DFT results

bare (100)-oriented copper surface, ordered monolayer of the alcohol C18H38O (R-OH → RO* + ½ H2, R = octadecyl), 3.94 molecules/nm², 1 per cell by optB88-vdW on rev-vdW-DF2 geometries (remark: this kind of calculation missed its lab check; such changes were mostly too negative; noisy by about 0.05 eV) => work function change upon coating -0.64 eV
bare rutile GeO2(110), ordered monolayer of the carboxylic acid C11H5F17O2 (R-COOH → RCOO* + H*, R = 1H,1H,2H,2H-perfluorodecyl, H* on a surface anion), 2.24 molecules per nm², 2 per cell by BEEF-vdW on rev-vdW-DF2 geometries (remark: this kind of calculation missed its lab check; sensitive to the slab's thickness; such changes were mostly too negative) => work function change upon coating (vacuum level shift, no band bending) -1.74 eV
bare (010) facet of the β polymorph of Ga2O3, ordered monolayer of the thiol C6H6S (R-SH → RS* + H*, R = phenyl, H* on a surface anion), 1.46 molecules/nm², 1 per cell by r2SCAN+rVV10 on rev-vdW-DF2 geometries (remark: this kind of calculation missed its lab check; such changes were mostly too negative) => work function change upon coating (vacuum level shift, no band bending) -1.11 eV
unfunctionalized AlN(10-10), ordered monolayer of the phosphonic acid C11H25O4P (R-PO(OH)2 → RPO3H* + H*, R = 11-hydroxyundecyl, H* on a surface anion), 2.59 molecules/nm², 2 per cell by r2SCAN+rVV10 on rev-vdW-DF2 geometries (remark: this kind of calculation missed its lab check; such changes were mostly too negative; protons moved, so the layer isn't quite the equation's product) => work function change upon coating (vacuum level shift, no band bending) 0.72 eV
unfunctionalized NiAl(110), ordered monolayer of the alkyne C6H10 (R-C≡CH → RCC* + ½ H2, R = butyl), 4.33 molecules/nm², 1 per cell by optB88-vdW on rev-vdW-DF2 geometries (remark: this kind of calculation missed its lab check; such changes were mostly too negative; noisy by about 0.05 eV) => work function change upon coating -1.33 eV
bare (111)-oriented aluminum surface, ordered monolayer of the carboxylic acid C8H8O2 (R-COOH → RCOO* + ½ H2, R = benzyl), 4.84 molecules/nm², 2 per cell by optB88-vdW on rev-vdW-DF2 geometries (remark: this kind of calculation missed its lab check; such changes were mostly too negative; noisy by about 0.05 eV; a thicker slab binds a little more weakly) => work function change upon coating -1.40 eV
adsorbate-free rutile-type TiO2(110), ordered monolayer of the thiol C6HF5S (R-SH → RS* + H*, R = pentafluorophenyl, H* on a surface anion), 2.09 molecules/nm², 2 per cell by BEEF-vdW on rev-vdW-DF2 geometries (remark: this kind of calculation missed its lab check; sensitive to the slab's thickness; such changes were mostly too negative) => work function change upon coating (vacuum level shift, no band bending) 0.08 eV
bare (111)-oriented iridium surface, ordered monolayer of the phosphonic acid C18H39O3P (R-PO(OH)2 → RPO3H* + ½ H2, R = octadecyl), 4.49 molecules/nm², 2 per cell by BEEF-vdW on rev-vdW-DF2 geometries (remark: this kind of calculation missed its lab check; such changes were mostly too negative; a proton has passed between the heads, so the equation gives their average form) => work function change upon coating -2.27 eV
bare Pt(111), ordered monolayer of the alkyne C10H18 (R-C≡CH → RCC* + ½ H2, R = octyl), 5 molecules per nm², 1 per cell by optB88-vdW on rev-vdW-DF2 geometries (remark: this kind of calculation missed its lab check; such changes were mostly too negative; noisy by about 0.05 eV) => work function change upon coating -2.24 eV
adsorbate-free rutile-type SnO2(110), ordered monolayer of the thiol C6H6S (R-SH → RS* + H*, R = phenyl, H* on a surface anion), 4.66 molecules/nm², 2 per cell by BEEF-vdW on rev-vdW-DF2 geometries (remark: this kind of calculation missed its lab check; sensitive to the slab's thickness; such changes were mostly too negative; may be far off, as the layer closes the slab's gap) => work function change upon coating (vacuum level shift, no band bending) -2.20 eV
bare hexagonal La2O3(0001), ordered monolayer of the carboxylic acid C5H10O2 (R-COOH → RCOO* + H*, R = butyl, H* on a surface anion), 4.99 molecules/nm², 2 per cell by BEEF-vdW on rev-vdW-DF2 geometries (remark: this kind of calculation missed its lab check; such changes were mostly too negative; includes a rearrangement of the surface) => work function change upon coating (vacuum level shift, no band bending) -0.27 eV
bare Cu2O(111), ordered monolayer of the carboxylic acid C7HF5O2 (R-COOH → RCOO* + H*, R = pentafluorophenyl, H* on a surface anion), 3.23 molecules per nm², 2 per cell by optB88-vdW on rev-vdW-DF2 geometries (remark: this kind of calculation missed its lab check; such changes were mostly too negative; a non-stoichiometric surface may be more stable; includes a rearrangement of the surface) => work function change upon coating (vacuum level shift, no band bending) 0.70 eV
unfunctionalized RuAl(110), ordered monolayer of the carboxylic acid C13H26O2 (R-COOH → RCOO* + ½ H2, R = dodecyl), 3.19 molecules/nm², 2 per cell by optB88-vdW on rev-vdW-DF2 geometries (remark: this kind of calculation missed its lab check; r2SCAN+rVV10's magnetism here may be an artefact; such changes were mostly too negative; noisy by about 0.05 eV) => work function change upon coating -1.04 eV
Si(111) with every atop Si site capped by one H atom, ordered monolayer of the alkene C9H10 (Si-H* + R-CH=CH2 → Si-CH2CH2R*, R = benzyl), 3.13 molecules/nm², 2 per cell by rev-vdW-DF2 (remark: this kind of calculation missed its lab check; such changes were mostly too negative) => work function change upon coating (vacuum level shift, no band bending) -0.45 eV
hydroxylated α-Al2O3(1-102) with terminal and bridging OH densities of 4.1 and 4.1 nm⁻² respectively, ordered monolayer of the aminosilane C10H17NSi (O-H* + R-SiMe2(NMe2) → O-SiMe2R* + HNMe2, R = phenyl), 2.05 molecules/nm², 1 per cell by BEEF-vdW on rev-vdW-DF2 geometries (remark: this kind of calculation missed its lab check; such changes were mostly too negative) => work function change upon coating (vacuum level shift, no band bending) 0.04 eV
4H-SiC(0001):OH, with a 1:1 ratio of OH to top-layer Si atoms, ordered monolayer of the aminosilane C14H16F17NSi (O-H* + R-SiMe2(NMe2) → O-SiMe2R* + HNMe2, R = 1H,1H,2H,2H-perfluorodecyl), 2.04 molecules/nm², 1 per cell by r2SCAN+rVV10 on rev-vdW-DF2 geometries (remark: this kind of calculation missed its lab check; on the hexagonally stacked one of this polytype's two terraces; such changes were mostly too negative; the uncoated slab has two close forms, which differ in work function; the reference surface relaxed to a lower form) => work function change upon coating (vacuum level shift, no band bending) 0.27 eV
bare (110)-oriented tungsten surface, ordered monolayer of the carboxylic acid C12H24O2 (R-COOH → RCOO* + ½ H2, R = undecyl), 4.72 molecules/nm², 1 per cell by BEEF-vdW on rev-vdW-DF2 geometries (remark: this kind of calculation missed its lab check; such changes were mostly too negative; a carboxylate has bent over, and binds through its carbon too) => work function change upon coating -0.97 eV
bare (111)-oriented palladium surface, ordered monolayer of the carboxylic acid C19H38O2 (R-COOH → RCOO* + ½ H2, R = octadecyl), 3.81 molecules/nm², 1 per cell by BEEF-vdW on rev-vdW-DF2 geometries (remark: this kind of calculation missed its lab check; r2SCAN+rVV10's magnetism here may be an artefact; such changes were mostly too negative) => work function change upon coating -0.87 eV
bare Ni(111), ordered monolayer of the carboxylic acid C9H18O2 (R-COOH → RCOO* + ½ H2, R = octyl), 3.85 molecules per nm², 1 per cell by r2SCAN+rVV10 on rev-vdW-DF2 geometries (remark: this kind of calculation missed its lab check; such changes were mostly too negative) => work function change upon coating -1.31 eV
uncoated wurtzite-phase ZnO (10-10), ordered monolayer of the alcohol C4H10O (R-OH → RO* + H*, R = butyl, H* on a surface anion), 4.47 molecules/nm², 3 per cell by r2SCAN+rVV10 on rev-vdW-DF2 geometries (remark: this kind of calculation missed its lab check; such changes were mostly too negative; protons moved, so the layer isn't quite the equation's product) => work function change upon coating (vacuum level shift, no band bending) -1.18 eV
bare MgO(100), ordered monolayer of the carboxylic acid C9H18O2 (R-COOH → RCOO* + H*, R = octyl, H* on a surface anion), 4.55 molecules per nm², 2 per cell by BEEF-vdW on rev-vdW-DF2 geometries (remark: this kind of calculation missed its lab check; such changes were mostly too negative) => work function change upon coating (vacuum level shift, no band bending) 1.12 eV
pristine m-ZrO2(001), ordered monolayer of the alcohol C12H26O (R-OH → RO* + H*, R = dodecyl, H* on a surface anion), 2.48 molecules/nm², 2 per cell by BEEF-vdW on rev-vdW-DF2 geometries (remark: this kind of calculation missed its lab check; such changes were mostly too negative; the surface may rebuild to a lower form; includes a rearrangement of the surface) => work function change upon coating (vacuum level shift, no band bending) -0.79 eV
α-quartz SiO2(0001) with 9.7 geminal silanols per nm², ordered monolayer of the aminosilane C10H12F5NSi (O-H* + R-SiMe2(NMe2) → O-SiMe2R* + HNMe2, R = pentafluorophenyl), 1.95 molecules per nm², 2 per cell by rev-vdW-DF2 (remark: this kind of calculation missed its lab check; such changes were mostly too negative) => work function change upon coating (vacuum level shift, no band bending) -0.16 eV
bare (0001)-oriented ruthenium surface, ordered monolayer of the sulfonic acid C6H6O3S (R-SO3H → RSO3* + ½ H2, R = phenyl), 3.97 molecules/nm², 2 per cell by r2SCAN+rVV10 on rev-vdW-DF2 geometries (remark: this kind of calculation missed its lab check; such changes were mostly too negative) => work function change upon coating -2.92 eV
unfunctionalized TiN(100), ordered monolayer of the phosphonic acid C11H26NO3P (R-PO(OH)2 → RPO3H* + ½ H2, R = 11-aminoundecyl), 4.48 molecules/nm², 2 per cell by r2SCAN+rVV10 on rev-vdW-DF2 geometries (remark: this kind of calculation missed its lab check; such changes were mostly too negative) => work function change upon coating 0.41 eV
bare tetragonal SrTiO3(001), SrO-ended, ordered monolayer of the amine C12H27N (R-NH2 → RNH2*, R = dodecyl), 3.3 molecules/nm², 1 per cell by BEEF-vdW on rev-vdW-DF2 geometries (remark: this kind of calculation missed its lab check; such changes were mostly too negative) => work function change upon coating (vacuum level shift, no band bending) 0.18 eV
bare θ-TaN(0001), Ta termination, ordered monolayer of the thiol C8H18S (R-SH → RS* + ½ H2, R = octyl), 3.84 molecules/nm², 2 per cell by r2SCAN+rVV10 on rev-vdW-DF2 geometries (remark: this kind of calculation missed its lab check; such changes were mostly too negative) => work function change upon coating -2.06 eV